Calculated properties

crystal  symmetry  system  method  result  lab value
FeCo3Ge  Cmcm  interstitial He  r2SCAN  binding energy E_b of one inserted He atom -4.74 eV; change in cell volume induced by one extra helium atom 8.4 Å3; change in total magnetic moment of the cell on adding one He atom 0.21 μB  -
Mn2In2O7  Fd-3m  -  r2SCAN+U  largest site-resolved magnetic moment 2.68 μB; saturation magnetisation μ_0M_s 0.61 T; energy of the lowest non-ferromagnetic order relative to the ferromagnetic state 13 meV per magnetic atom  -
Zr3AuS  Cmcm  (131) surface  r2SCAN+rVV10  surface energy per unit area 1.7 J/m2  -
SrGe7P10  P1, #1  -  PBEsol  density 3.98 g/cc; ΔE vs. competing phases 60 meV atom⁻¹  -
beta-Ta  P42/mnm  (310) surface  r2SCAN  workfunction 4.1 eV  Ta (bcc, Im-3m): work function 4.1 eV (average apparent electron work function)
FeSb3C8N8H20F24  P1, #1  -  a learned potential, harmonic, on a structure that the potential relaxed and DFT didn't  lowest Γ-point optical phonon frequency from a machine-learned potential (negative if imaginary) 31 cm⁻¹; ML-potential frequency of the top Gamma-point phonon excluding the LO shift 3444 cm⁻¹; lowest vibrational wavenumber among modes that double the unit cell (machine-learned force field, negative when imaginary) 23 cm⁻¹; MLIP minimum phonon frequency ω_min (negative if imaginary, otherwise 0) 0 cm⁻¹; maximum phonon frequency (machine-learning potential) 3450 cm⁻¹; average phonon frequency from a machine-learning interatomic potential 872 cm⁻¹  -
TaGa2  Cmmm  -  r2SCAN  mean atomic volume 16 Å³ per atom  -
Ga3Al8BiP12  P1  -  B3LYP  calculated band gap with SOC 1.32 eV; density 3.17 g/cc; ΔE vs. competing phases 76 meV atom⁻¹  -
BaNb7O9  P4/mmm, #123  -  r2SCAN  surface energy for the energetically favored orientation and termination 0.87 J/m2; electron work function for the energetically most favorable surface orientation and termination 3.01 eV  -
yttrium scandium gallium garnet (Y3Sc2Ga3O12)  -  -  HSE06 (on a learned potential's structures, which DFT didn't relax again where its forces were small, with any size correction from that potential's own relaxations, and in HSE06's lattice)  lowest barrier to long-range interstitial Cu migration with the HSE06 hybrid functional 0.643 eV  -
Y2Sc2Ge2O  I4/mmm, #139  -  r2SCAN  G-modulus 64.3 GPa; Young's modulus 159 GPa  -
IrZn15Sn16Sb32  P-4  -  HSEsol  mean atomic volume 31 Å³ per atom  -